Simulation summary

crystal & space group & system & lab value & method & remark & result \\
\hline
TiPtS$_{4}$ & P2/m, No. 10 & - & - & r²SCAN+D3(BJ) & - & hole effective mass (harmonic mean over directions) 0.589 mₑ \\
zinc-blende GaN & - & - & GaN (phase not stated): hole mass 0.6 m_e (4 K) & r²SCAN+D3(BJ) & - & hole effective mass (harmonic mean over directions) 0.365 mₑ \\
ordered Sn$_{0.125}$Si$_{0.875}$C & R3m, No. 160 & ε = +2% along [11-20], all other strain components zero & - & GFN1-xTB (tight binding) & - & hole effective mass (harmonic mean over directions) 1.621 mₑ \\
ordered LiTa$_{0.5}$Nb$_{0.5}$O$_{3}$ & R-3, No. 148 & uniaxial strain ε = -0.75% along [0001] & - & DFT-PBE & - & hole effective mass (harmonic mean over directions) 1.808 mₑ; energy relative to the unstrained structure 0.457 meV per atom; uniaxial stress (+ tensile, − compressive) -1.598 GPa \\
ZrSi$_{5}$C$_{6}$ & P3m1, No. 156 & - & - & DFT (LDA) & - & hole effective mass (harmonic mean over directions) 0.891 mₑ \\
wurtzite AlSb & P63mc & +2.25% biaxial strain in the (0001) plane & unstrained AlSb (zincblende, F-43m): hole mass 0.4 m_e (300 K) & MS2 & - & hole effective mass (harmonic mean over directions) 0.224 mₑ; energy relative to the unstrained structure 11.49 meV per atom; average of the two in-plane principal stresses (tension taken as positive) 2.712 GPa \\
ordered In$_{0.75}$Ga$_{0.25}$S & Cm, No. 8 & - & - & PBE+D3(BJ) & - & hole effective mass (harmonic mean over directions) 0.284 mₑ \\
CdSnSiGeO$_{7}$ & P1, No. 1 & uniaxial strain ε = +2.4% along [010] & - & DFT-PBEsol & doubtful & hole effective mass (harmonic mean over directions) 2.592 mₑ \\
HfNiGe & F-43m, No. 216 & - & - & DFT-PBEsol & - & hole effective mass (harmonic mean over directions) 0.536 mₑ; isotropic shear modulus μ (Hill approximation) 90.18 GPa; VRH Young's modulus 227.6 GPa; C11 274.8 GPa; C12 101.7 GPa \\
K$_{5}$Sr$_{2}$Sb$_{3}$ & I4/mmm, No. 139 & - & - & DFT-PBE & doubtful & hole effective mass (harmonic mean over directions) 0.488 mₑ \\
GaGe2SbS5 & - & sheet, on the lattice of ScGe2SbS5 & - & DFT-r2SCAN & - & hole effective mass (harmonic mean over directions) 0.737 mₑ \\
KZnSb & P6$_{3}$mc, No. 186 & - & - & DFT-PBEsol & - & hole effective mass (harmonic mean over directions) 0.108 mₑ \\
spinel Lu$_{2}$CdS$_{4}$ & - & - & - & LAK & - & hole effective mass (harmonic mean over directions) 0.519 mₑ \\
AlB$_{5}$N$_{6}$ & Amm2, No. 38 & under 2 GPa & - & rev-vdW-DF2 & doubtful & hole effective mass (harmonic mean over directions) 1.148 mₑ \\
K$_{2}$NaGaAs$_{2}$ & Ibam, No. 72 & -1% isotropic strain within the (001) plane & - & DFT-PBEsol & doubtful & hole effective mass (harmonic mean over directions) 0.360 mₑ \\
eskolaite (Cr$_{2}$O$_{3}$) & - & - & - & DFT-r2SCAN & doubtful & hole effective mass (harmonic mean over directions) 2.866 mₑ \\
ordered Hf$_{0.5}$Zr$_{0.5}$O$_{2}$ & P-4m2, No. 115 & +1.6% isotropic strain within the (001) plane & - & WC & doubtful & hole effective mass (harmonic mean over directions) 1.421 mₑ \\
CuBiSbCl & P3m1, No. 156 & under 1 GPa & - & PBE+D3(BJ) & doubtful & hole effective mass (harmonic mean over directions) 0.191 mₑ \\
In2Ga2AlN5 & C2221 & - & - & DFT-PBE & - & hole effective mass (harmonic mean over directions) 0.269 mₑ; ΔE relative to the Imm2 configuration -0.704 meV per atom \\
GeSi3O8 & C2/m & +2% uniaxial strain along [001] & - & DFT-r2SCAN & - & hole effective mass (harmonic mean over directions) 1.317 mₑ \\
ordered Ga$_{0.25}$Al$_{0.75}$P$_{0.25}$As$_{0.75}$ & Cm, No. 8 & - & - & WC & - & hole effective mass (harmonic mean over directions) 0.223 mₑ \\
rock-salt KBr & Fm-3m, No. 225 & under 4 GPa & - & PBE+D3(BJ) & - & hole effective mass (harmonic mean over directions) 1.048 mₑ \\
Ga$_{5}$AlN$_{6}$ & P3m1, No. 156 & - & - & PBE+D3 & - & hole effective mass (harmonic mean over directions) 0.538 mₑ \\
Sr$_{3}$Hf$_{2}$ZrO$_{9}$ & P4/mmm, No. 123 & - & - & optB88-vdW & doubtful & hole effective mass (harmonic mean over directions) 1.220 mₑ \\
cubic CsGeBr$_{3}$ & Pm-3m, No. 221 & - & - & DFT-PBEsol & - & hole effective mass (harmonic mean over directions) 0.038 mₑ \\
In$_{2}$AlPSb$_{2}$ & Imm2, No. 44 & - & - & r²SCAN+rVV10 & - & hole effective mass (harmonic mean over directions) 0.114 mₑ \\
Be$_{2}$YN$_{2}$Cl & P-6m2, No. 187 & under biaxial strain of +1.6% in the (0001) plane, other dimensions fixed & - & DFT-PBE & doubtful & hole effective mass (harmonic mean over directions) 1.434 mₑ \\
ordered AlTe$_{0.25}$Se$_{0.375}$S$_{0.375}$ & P3m1, No. 156 & - & - & PBE+D3(BJ) & - & hole effective mass (harmonic mean over directions) 0.310 mₑ \\
AlB3N2P2 & Pmm2 & - & - & optB88-vdW & - & hole effective mass (harmonic mean over directions) 0.396 mₑ \\
Si$_{2}$N$_{2}$O & Cmc2$_{1}$, No. 36 & -0.8% isotropic strain within the (001) plane & - & DFT (LDA) & doubtful & hole effective mass (harmonic mean over directions) 2.534 mₑ \\
BiGaO$_{3}$ & I4/mcm, No. 140 & - & - & DFT-PBEsol & doubtful & hole effective mass (harmonic mean over directions) 1.492 mₑ \\
ZrNBr & Pmmn, No. 59 & - & - & LDA (VWN) & - & hole effective mass (harmonic mean over directions) 0.681 mₑ \\